Calculated properties

With r2SCAN+U, we obtain for orthorhombic CsF6MoV (Imma) an effective electron mass in the b direction of 0.61 m_0, an electron effective mass along the a axis of 8.0 m_0 and an electron effective mass along c of 18 m_0. Calculations on Y2ZnSi (P21/m) with r2SCAN meta-GGA (remark: metallic, and in good metals electrons carry most of the heat) yield a bulk-to-shear modulus ratio of 1.54, a speed of longitudinal sound waves of 5.38 km/s, a vt of 3.18 km/s, a mean sound speed of 3.52 km/s, a Debye temperature of 369 K and a minimal lattice thermal conductivity (k_min) of 0.81 W/mK. With r2SCAN+rVV10, we obtain for tetragonal KLaLiTe4 (P4/nmm) an E_f of -1.26 eV atom⁻¹. With r2SCAN+U, we obtain for melilite-type Ba2FeGe2O7 a Ge 4p electron count per atom (filled states) of 1.0, a barycentre of the filled part of the Ge 4p band referenced to the valence band edge Ev of -5.61 eV, an O 2p electron count per atom (filled states) of 5.1 and a barycentre of the filled part of the O 2p band referenced to the valence band edge Ev of -3.97 eV.